[DFT-r2SCAN] Zr2TaCu3 [P4/mmm] (remark: doubtful: the cells may be in different spin or electronic states, so their differences needn't come from the stated change): ΔEf = 0.00 eV/atom
[DFT-r2SCAN] monoclinic KAuPSe3 [C2/m], +2.4% uniaxial strain along [100]: elastic strain energy = 0.944 meV atom⁻¹, stress along the uniaxial loading direction (positive for tension) = 0.487 GPa
[DFT (LDA)] tetragonal In2Al3N4P [I-4m2]: density of states N(E) averaged over approximately EF ± 0.2 eV = 0.064 states/eV per atom
[DFT (LDA)] tetragonal Ti2Ni4SnGa [P4/mmm]: ΔEf = -0.37 eV/atom
[EAM (force field)] rhombohedral Co5Cu3 [R-3m], +1.5% biaxial strain in the (0001) plane: elastic strain energy = 4.801 meV atom⁻¹, mean biaxial stress (tension positive) = 4.272 GPa
[DFT-r2SCAN] tetragonal NaZnBiSb [I4/mmm]: average volume per atom = 28.1 Å3/atom
[DFT-r2SCAN] CrB3 [R-3m], on the lattice of MoB3: C44 = 129.7 GPa, Poisson's ratio (Voigt–Reuss–Hill average) = 0.124, polycrystalline P-wave velocity = 9.244 km s⁻¹, aggregate shear-wave velocity VS = 6.054 km s⁻¹, Debye temperature from elastic constants = 943.7 K
[DFT-PBEsol] orthorhombic MgZn4S3Se2 [Imm2]: average volume per atom = 21.1 Å3/atom
[DFT-r2SCAN] rhombohedral YLuC3N6 [R3]: E_onset (α = 10 μm⁻¹) = 4.100 eV, optical reflectivity at a wavelength of 589 nm = 12.02 %, optical constant n at 589 nm = 2.061, optical extinction coefficient at a wavelength of 589 nm = 0.000, optical constant n at 193 nm = 1.790, optical extinction coefficient at a wavelength of 193 nm = 1.130
[WC] rock-salt indium nitride: density of states N(E) averaged over approximately EF ± 0.2 eV = 0.047 states/eV per atom
[DFT-r2SCAN] tetragonal Co3Al4 [I4/mmm]: net magnetization = 0.52 μB/atom
[DFT-r2SCAN] tetragonal K2CdGeO4 [I-4]: Hill shear modulus = 15.88 GPa, Young's modulus (Voigt–Reuss–Hill average) = 43.32 GPa, C11 = 120.1 GPa, C12 = 34.66 GPa, C13 = 47.43 GPa
[DFT-PBEsol] tetragonal CdSn2Se3 [I4/mmm]: average volume per atom = 25.1 Å3/atom
[PET-OMat-S (machine-learned potential)] TiNbPt3Al3 [Pmm2]: lowest zone-center optical phonon frequency (negative if imaginary) = -61.39 1/cm
[DFT-PBEsol] ScGaB2O6 [R-3], on the lattice of LuScB2O6: calculated E_gap = 3.72 eV
[PBE0] rhombohedral CrSiS3 [R-3] (remark: not the ground state): calculated E_gap = 2.75 eV
[DFT-PBEsol] FeSi-type PtAl, -0.8% uniaxial strain along [001]: density of states N(E) averaged over approximately EF ± 0.2 eV = 0.204 states/eV per atom, elastic strain energy = 0.698 meV atom⁻¹, stress along the uniaxial loading direction (positive for tension) = -1.850 GPa
[DFT-PBEsol] ZnAuAg3 [P1]: average volume per atom = 16.2 Å3/atom
[rVV10] trigonal VWS3Se [P3m1], at 6 GPa: density of states N(E) averaged over approximately EF ± 0.4 eV = 0.306 states/eV per atom, degree of spin polarisation around EF = -28.13 %, largest local spin magnetic moment μ_spin = 0.711 Bohr magnetons
[PBEsol+SOC] tetragonal MnCuCo4Sn2 [P4/mmm], +1.5% biaxial strain in the (001) plane: net magnetization = 0.70 μB/atom
[mBEEF] cubic PuAl3 [Pm-3m], +4.5% biaxial strain in the (001) plane, other dimensions held: net magnetization = 0.00 μB/atom
[DFT-r2SCAN] MgScAu4Zn2 [R-3m], R-3m order with 50% unlike pairs: density = 12.01 g/cm3, mean distance to the closest neighbouring atom = 2.735 angstrom, a-axis length = 4.549 angstrom, unit-cell parameter c = 45.75 angstrom
[DFT-HSE06] brannerite-type zinc metavanadate, -2% uniaxial strain along [001] (remark: doubtful): CBM effective mass = 1.51 mₑ
[DFT-HSE06] orthorhombic K2CdGe [Cmcm], at 3 GPa: calculated E_gap = 0.31 eV